Calculated properties

- Ag₃AsO₃ in R3c: HSE06@PBE calculated energy band gap 3.01 eV